First-principles data

| Compound | Symmetry | Case | Functional | Surface energy σ [J m⁻²] |
|---|---|---|---|---|
| tetragonal Hf₅RhSb₂ | I4/mcm, No. 140 | (100) facet, 10.9 Å thick film | r2SCAN meta-GGA | 1.3 |